Calculated properties

Al2Mo3C in P4_132, substitutional sodium impurity at the molybdenum site (NaMo), 1/12 substitution
functional: r2SCAN+D3(BJ)-ATM
substitution energy E_sub: 2.01 eV

CuPtRhNb in I-4m2, substitutional palladium impurity at the rhodium site (PdRh), 1/8 substitution
functional: OFR2
remark: doubtful: it includes the strain energy of another functional's geometry
substitution energy E_sub: 0.16 eV

MoWTa2Se8 in P3m1, substitutional phosphorus impurity at the selenium site (PSe) (site 1 of 8), 1/24 substitution
functional: SevenNet-0 (machine-learned potential)
remark: doubtful: it includes the strain energy of another functional's geometry
substitution energy E_sub: 0.43 eV

Co3RhLa2As4 in C222, substitutional gallium impurity at the arsenic site (GaAs) (site 1 of 3), 1/12 substitution
functional: SevenNet-l3i5 (machine-learned potential)
substitution energy E_sub: 0.60 eV

ZnCN2 in I-42d, Hg substituting for Zn, 1 in 12
functional: DFT (r2SCAN)
substitution energy E_sub: 2.55 eV

Cd4S3Se in R3m, Zn substituting for Cd (site 1 of 8), 1 in 24
functional: DFT (LDA)
remark: doubtful: it includes the strain energy of another functional's geometry
substitution energy E_sub: -0.34 eV

ZnAuGe in F-43m, substitutional nickel impurity at the zinc site (NiZn), 1/8 substitution
functional: hybrid DFT (HSE06)
substitution energy E_sub: 0.96 eV

Mn4WTi in F-43m, substitutional zirconium impurity at the titanium site (ZrTi), 1/4 substitution
functional: mBEEF
remark: doubtful: it includes the strain energy of another functional's geometry
substitution energy E_sub: 0.50 eV

GaCu2AuTe4 in I-42m, substitutional cadmium impurity at the gallium site (CdGa), 1/4 substitution
functional: r2SCAN+SOC
remark: doubtful: it includes the strain energy of another functional's geometry
substitution energy E_sub: 0.46 eV

In3Ga3S2Te4 in Cm, P substituting for S (site 1 of 2), 1 in 6
functional: PET-MAD-S 1.6+D3(BJ) (machine-learned potential)
substitution energy E_sub: 1.37 eV

Sr2OTe in Cmcm, substitutional antimony impurity at the tellurium site (SbTe), 1/8 substitution
functional: r2SCAN+D4
substitution energy E_sub: 2.26 eV

GaAl3N2As2 in Pm, Si substituting for Al (site 1 of 3), 1 in 12
functional: DFT (PBEsol)
substitution energy E_sub: 1.65 eV